DFT results

CoAu5 (space group Cmmm) by r2SCAN+rVV10 (remark: not the ground state) → volume 16 Å3/atom
rutile SnO2 (space group P42/mnm), +3% biaxial strain in the (100) plane by DFT (LDA) → frequency of the lowest Γ-point optical mode (negative values denote imaginary frequencies) 126.4 cm^-1
Sc3In2N5 (space group I4/mmm) by DFT (LDA) → volume 11 Å3/atom
WMoTaC3 (space group P-6), on the lattice of WMoCrC3 by DFT-PBEsol (remark: without LO-TO splitting) → highest-frequency Γ mode without LO–TO splitting 749 cm^-1
W3VCN (space group Imm2), -3% biaxial strain in the (010) plane by optB86b-vdW → mean density of states in a window of roughly ±0.2 eV centred on EF 0.394 states/eV per atom
Ta3Co3Rh2 (space group Amm2) by DFT (LDA) → mean density of states in a window of roughly ±0.4 eV centred on EF 0.885 states/eV per atom
ordered W0.5Mo0.5Ru (space group Pmmm) by DFT-HSE06 (remark: doubtful: it includes the strain energy of another functional's geometry) → enthalpy of formation 0.1 eV per atom
VCrIr3Co3 (space group P-6m2) by mBEEF (remark: doubtful) → volume 12 Å3/atom
Pt4Te4SSe3 (space group Cm), on the lattice of Sn4Te4SSe3 by DFT-HSE06 → calculated band gap 0.0 eV
TiMoRu (space group P4/nmm) by SevenNet-l3i5 (machine-learned potential) → K0 217 GPa
Y2PdSn (space group Amm2), on the lattice of Y2PdGe by DFT-r2SCAN → mean nearest-neighbor separation 2.867 angstrom, mean distance between the tin site and the 9 closest atoms 2.979 angstrom
Mo2Pt2Se7Te (space group P3m1) by r2SCAN+rVV10 (remark: doubtful: a missing or small moment may come from starting with too little spin, or none) → enthalpy of formation -0.4 eV per atom
SnPS3 (space group R-3), -3% uniaxial strain along [11-20] by DD-r2SCANH (remark: doubtful: the cells may differ in a second way, such as a distortion that only some of them made, so their differences needn't come from the stated change) → calculated Eg (direct) 2.505 eV
Cd2SiS4 (space group I-42m) by r2SCAN+SOC → enthalpy of formation -0.8 eV per atom
HgZn3S3Te (space group R3m), +0.8% uniaxial strain along [1-100] by DFT-r2SCAN → energy relative to the unstrained structure 0.101 meV atom⁻¹, uniaxial stress (tension positive) 0.444 GPa
YV2Ga2 (space group I4/mmm), at 10 GPa by DFT-HSE06 → frequency of the lowest Γ-point optical mode (negative values denote imaginary frequencies) 157.2 cm^-1